First-principles data

Compound & Symmetry & System & Method & Remark & Result \\
\hline
one bismuth atom on an unsupported 1H-WSe$_{2}$ monolayer with two neighbouring selenium vacancies on the upper side & - & - & rev-vdW-DF2 on r2SCAN+rVV10 geometries & the same calculation in r2SCAN+rVV10 missed its lab check & binding energy (at its deepest site, against the free atom, positive if bound) 3.09 eV; energy relative to the free atom (at the transition state for passing through) 3.31 eV; energy relative to an adatom on the pristine sheet (at its deepest site) -2.76 eV; energy relative to an adatom on the pristine sheet (at the transition state for passing through) 3.64 eV \\
one Rh atom on free-standing monolayer 1H-MoTe2 with one Te vacancy in the upper face & - & - & RPBE on r2SCAN+rVV10 geometries & the same calculation in r2SCAN+rVV10 missed its lab check & binding energy (at its deepest site, against the free atom, positive if bound) 4.48 eV; energy relative to the free atom (at the transition state for passing through) -2.02 eV; energy relative to an adatom on the pristine sheet (at its deepest site) -1.98 eV; energy relative to an adatom on the pristine sheet (at the transition state for passing through) 0.48 eV \\
single Hf atom on freestanding h-BN monolayer with a 21.8° tilt grain boundary of pentagon-heptagon (5-7) pairs containing B-B bonds & - & - & rev-vdW-DF2 on r2SCAN+rVV10 geometries & the same calculation in r2SCAN+rVV10 missed its lab check & binding energy (at its deepest site, against the free atom, positive if bound) 1.76 eV; energy relative to an adatom on the pristine sheet (at its deepest site) -0.99 eV \\
single K atom on freestanding h-BN monolayer with a 21.8° tilt grain boundary of pentagon-heptagon (5-7) pairs containing B-B bonds & - & - & r2SCAN+rVV10 & this method missed its lab check & binding energy (at its deepest site, against the free atom, positive if bound) 0.49 eV; energy relative to the free atom (at the transition state for passing through) 7.79 eV; energy relative to bulk K (at its deepest site) 0.43 eV; energy relative to bulk K (at the transition state for passing through) 8.71 eV; energy relative to an adatom on the pristine sheet (at its deepest site) -0.30 eV; energy relative to an adatom on the pristine sheet (at the transition state for passing through) 7.99 eV \\
Ir/1T-PtS$_{2}$ monolayer with one upper-face S monovacancy (one Ir atom, no substrate) & - & - & HSE06+rVV10 on r2SCAN+rVV10 geometries & the same calculation in r2SCAN+rVV10 missed its lab check & binding energy (at its deepest site, against the free atom, positive if bound) 5.41 eV; energy relative to the free atom (at the transition state for passing through) -2.83 eV; energy relative to an adatom on the pristine sheet (at its deepest site) -2.31 eV; energy relative to an adatom on the pristine sheet (at the transition state for passing through) 0.27 eV \\
one K atom on defect-free freestanding single-layer GaS & - & - & rev-vdW-DF2 on r2SCAN+rVV10 geometries & the same calculation in r2SCAN+rVV10 missed its lab check & binding energy (at its deepest site, against the free atom, positive if bound) 1.15 eV; energy relative to the free atom (at the transition state for passing through) 2.79 eV \\
Al & Fm-3m & F-H pair (F off-centre on a vacant Al site and interstitial H), 108-site supercell, 2.19 Å apart, sharing 2 host neighbours, F beside 3 Al, H beside 4 Al & DFT (r2SCAN) & not checked against measurements; may include binding to the vacancy beside F; the interaction reaches far, so further shells and periodic images may matter & binding energy (positive if they attract) 0.170 eV \\
single Pt adatom on suspended graphene containing a H-passivated divacancy, one H on each of its 4 edge atoms & - & - & rev-vdW-DF2 on r2SCAN+rVV10 geometries & the same calculation in r2SCAN+rVV10 missed its lab check; a lower state that displaces an atom of the sheet isn't counted & binding energy (at its deepest site, against the free atom, positive if bound) 2.79 eV; energy relative to an adatom on the pristine sheet (at its deepest site) -0.93 eV \\
single Ca atom on free-standing monolayer 1H-WS$_{2}$ with a single W vacancy & - & - & HSE06+rVV10 on r2SCAN+rVV10 geometries & the same calculation in r2SCAN+rVV10 missed its lab check & binding energy (at its deepest site, against the free atom, positive if bound) 6.59 eV; energy relative to the free atom (at the transition state for passing through) -4.64 eV; energy relative to an adatom on the pristine sheet (at its deepest site) -5.63 eV; energy relative to an adatom on the pristine sheet (at the transition state for passing through) -3.68 eV \\
one Fe atom on defect-free freestanding single-layer GaS & - & - & rev-vdW-DF2 on r2SCAN+rVV10 geometries & the same calculation in r2SCAN+rVV10 missed its lab check & binding energy (at its deepest site, against the free atom, positive if bound) 2.97 eV; energy relative to the free atom (at the transition state for passing through) -0.75 eV \\
one Ni atom on free-standing monolayer 1H-TaS2 with O in place of one S of the upper face & - & - & rev-vdW-DF2 & the same calculation in r2SCAN+rVV10 missed its lab check & binding energy (at its deepest site, against the free atom, positive if bound) 4.46 eV; energy relative to the free atom (at the transition state for passing through) -2.00 eV; energy relative to bulk Ni (at its deepest site) 0.41 eV; energy relative to bulk Ni (at the transition state for passing through) 2.88 eV; energy relative to an adatom on the pristine sheet (at its deepest site) -0.16 eV; energy relative to an adatom on the pristine sheet (at the transition state for passing through) 2.31 eV \\
Mo adatom on free-standing O-doped 1H-WSe$_{2}$ monolayer (one upper-face Se replaced by O) & - & - & rev-vdW-DF2 on r2SCAN+rVV10 geometries & the same calculation in r2SCAN+rVV10 missed its lab check; a lower state that displaces an atom of the sheet isn't counted & binding energy (at its deepest site, against the free atom, positive if bound) 2.49 eV; energy relative to an adatom on the pristine sheet (at its deepest site) -1.67 eV \\
one iridium atom on an unsupported, defect-free monolayer of 1T-SnS$_{2}$ & - & - & HSE06+rVV10 on r2SCAN+rVV10 geometries & the same calculation in r2SCAN+rVV10 missed its lab check & binding energy (at its deepest site, against the free atom, positive if bound) 5.38 eV; energy relative to the free atom (at the transition state for passing through) -3.68 eV \\
1T-ZrS$_{2}$ monolayer, free-standing, with adjacent upper-face and lower-face S vacancies at minimum separation and one K atom & - & - & HSE06+rVV10 on r2SCAN+rVV10 geometries & the same calculation in r2SCAN+rVV10 missed its lab check; includes a lasting relaxation of the sheet; the empty opening is metastable & binding energy (at its deepest site, against the free atom, positive if bound) 2.72 eV; energy relative to the free atom (at the transition state for passing through) -0.57 eV; energy relative to an adatom on the pristine sheet (at its deepest site) 0.12 eV; energy relative to an adatom on the pristine sheet (at the transition state for passing through) 2.27 eV \\
one K atom on free-standing monolayer 1H-MoS2 with three empty S columns about one ring & - & - & HSE06+rVV10 on r2SCAN+rVV10 geometries & the same calculation in r2SCAN+rVV10 missed its lab check & binding energy (at its deepest site, against the free atom, positive if bound) 3.27 eV; energy relative to the free atom (at the transition state for passing through) 1.39 eV; energy relative to an adatom on the pristine sheet (at its deepest site) -1.35 eV; energy relative to an adatom on the pristine sheet (at the transition state for passing through) 3.31 eV \\
1H-WSe$_{2}$ monolayer, free-standing, with one top-side Se point vacancy and one Fe atom & - & - & HSE06+rVV10 on r2SCAN+rVV10 geometries & the same calculation in r2SCAN+rVV10 missed its lab check & binding energy (at its deepest site, against the free atom, positive if bound) 3.28 eV; energy relative to the free atom (at the transition state for passing through) 0.14 eV; energy relative to an adatom on the pristine sheet (at its deepest site) -2.93 eV; energy relative to an adatom on the pristine sheet (at the transition state for passing through) 0.49 eV \\
Ir & Fm-3m & Al-H pair (Al on Ir's site and interstitial H), 108-site supercell, 4.30 Å apart, sharing 1 host neighbour, H beside 6 Ir & DFT (r2SCAN) & not checked against measurements & binding energy (positive if they attract) 0.028 eV \\
V adatom on freestanding h-BN (monolayer) with a four-atom pore, made by removing one N and its three neighbours, with each of the 6 rim atoms capped by a single H & - & - & RPBE on r2SCAN+rVV10 geometries & the same calculation in r2SCAN+rVV10 missed its lab check & binding energy (at its deepest site, against the free atom, positive if bound) 0.31 eV; energy relative to the free atom (at the transition state for passing through) 0.69 eV; energy relative to an adatom on the pristine sheet (at its deepest site) -0.03 eV; energy relative to an adatom on the pristine sheet (at the transition state for passing through) 0.97 eV \\
Ru on free-standing 1L h-BN with a V_B whose 3 under-coordinated rim atoms are replaced by O & - & - & RPBE on r2SCAN+rVV10 geometries & the same calculation in r2SCAN+rVV10 missed its lab check & binding energy (at its deepest site, against the free atom, positive if bound) 0.16 eV; energy relative to the free atom (at the transition state for passing through) 1.97 eV; energy relative to an adatom on the pristine sheet (at its deepest site) 0.19 eV; energy relative to an adatom on the pristine sheet (at the transition state for passing through) 2.31 eV \\
Cu & Fm-3m & F_Cu-O_i pair, 108-atom host supercell & PBEsol on rescaled r2SCAN geometries & not checked against measurements; the interaction reaches far, so further shells and periodic images may matter & binding energy (of the most stable configuration found, positive if they attract) 0.737 eV \\
single V adatom on suspended graphene with a six-atom vacancy formed by removing one hexagonal ring & - & - & HSE06+rVV10 on r2SCAN+rVV10 geometries & the same calculation in r2SCAN+rVV10 missed its lab check & binding energy (at its deepest site, against the free atom, positive if bound) 7.08 eV; energy relative to an adatom on the pristine sheet (at its deepest site) -6.32 eV \\
Ru & P6$_{3}$/mmc & H_i–H_i defect pair, 96-site supercell, H–H distance 5.16 Å, no shared host neighbors, each H coordinated by 6 Ru & PBEsol on rescaled r2SCAN geometries & not checked against measurements & binding energy (positive if they attract) -0.005 eV \\
one Sc atom on free-standing pristine monolayer 1H-MoTe2 & - & - & r2SCAN+rVV10 & this method missed its lab check & binding energy (at its deepest site, against the free atom, positive if bound) 3.66 eV; energy relative to the free atom (at the transition state for passing through) -1.15 eV; energy relative to bulk Sc (at its deepest site) 0.53 eV; energy relative to bulk Sc (at the transition state for passing through) 3.04 eV \\
one vanadium atom on free-standing monolayer 1H-WS$_{2}$ with a vacancy of one tungsten and all its six sulfur neighbours & - & - & RPBE on r2SCAN+rVV10 geometries & the same calculation in r2SCAN+rVV10 missed its lab check; the empty opening is metastable & binding energy (at its deepest site, against the free atom, positive if bound) 6.42 eV; energy relative to an adatom on the pristine sheet (at its deepest site) -4.87 eV \\
one Pt atom on free-standing monolayer 1T-TiS2 with one S vacancy in the upper face & - & - & r2SCAN+rVV10 & this method missed its lab check & binding energy (at its deepest site, against the free atom, positive if bound) 5.44 eV; energy relative to the free atom (at the transition state for passing through) -3.45 eV; energy relative to bulk Pt (at its deepest site) 0.67 eV; energy relative to bulk Pt (at the transition state for passing through) 2.66 eV; energy relative to an adatom on the pristine sheet (at its deepest site) -0.75 eV; energy relative to an adatom on the pristine sheet (at the transition state for passing through) 1.24 eV \\
1H-TaS$_{2}$ monolayer, free-standing, with one top-side S point vacancy and one Sn atom & - & - & RPBE on rev-vdW-DF2 geometries & the same calculation in r2SCAN+rVV10 missed its lab check & binding energy (at its deepest site, against the free atom, positive if bound) 2.75 eV; energy relative to the free atom (at the transition state for passing through) 2.04 eV; energy relative to an adatom on the pristine sheet (at its deepest site) 0.36 eV; energy relative to an adatom on the pristine sheet (at the transition state for passing through) 5.15 eV \\
Ir adatom on free-standing graphene with a divacancy & - & - & r2SCAN+rVV10 & this method missed its lab check & binding energy (at its deepest site, against the free atom, positive if bound) 8.61 eV; energy relative to the free atom (at the transition state for passing through) -7.87 eV; energy relative to bulk Ir (at its deepest site) -1.03 eV; energy relative to bulk Ir (at the transition state for passing through) -0.29 eV; energy relative to an adatom on the pristine sheet (at its deepest site) -7.42 eV; energy relative to an adatom on the pristine sheet (at the transition state for passing through) -6.68 eV \\
free-standing h-BN monolayer with one hexagonal ring removed and its 6 rim atoms each terminated with one H, plus one Cu adatom & - & - & rev-vdW-DF2 on r2SCAN+rVV10 geometries & the same calculation in r2SCAN+rVV10 missed its lab check & binding energy (at its deepest site, against the free atom, positive if bound) 0.41 eV; energy relative to the free atom (at the transition state for passing through) 0.14 eV; energy relative to an adatom on the pristine sheet (at its deepest site) -0.06 eV; energy relative to an adatom on the pristine sheet (at the transition state for passing through) 0.49 eV \\
single Pd adatom on suspended monolayer 1H (trigonal prismatic) MoS$_{2}$ with one Mo site occupied by Nb & - & - & HSE06+rVV10 on r2SCAN+rVV10 geometries & the same calculation in r2SCAN+rVV10 missed its lab check & binding energy (at its deepest site, against the free atom, positive if bound) 2.62 eV; energy relative to the free atom (at the transition state for passing through) 2.27 eV; energy relative to an adatom on the pristine sheet (at its deepest site) -0.47 eV; energy relative to an adatom on the pristine sheet (at the transition state for passing through) 4.42 eV \\
one S atom on free-standing graphene with a six-atom hole (one ring) whose 6 rim atoms are replaced by N & - & - & rev-vdW-DF2 on r2SCAN+rVV10 geometries & barely checked against measurements & binding energy (at its deepest site, against the free atom, positive if bound) 2.03 eV \\
Fe adatom on free-standing O-doped 1H-MoTe$_{2}$ monolayer (one upper-face Te replaced by O) & - & - & HSE06+rVV10 on r2SCAN+rVV10 geometries & the same calculation in r2SCAN+rVV10 missed its lab check & binding energy (at its deepest site, against the free atom, positive if bound) 2.03 eV; energy relative to the free atom (at the transition state for passing through) -0.44 eV; energy relative to an adatom on the pristine sheet (at its deepest site) -0.90 eV; energy relative to an adatom on the pristine sheet (at the transition state for passing through) 0.69 eV \\
one cobalt atom on an unsupported, defect-free monolayer of 1T-ZrS$_{2}$ & - & - & r2SCAN+rVV10 & this method missed its lab check & binding energy (at its deepest site, against the free atom, positive if bound) 3.80 eV; energy relative to the free atom (at the transition state for passing through) -1.60 eV; energy relative to bulk Co (at its deepest site) 1.09 eV; energy relative to bulk Co (at the transition state for passing through) 3.30 eV \\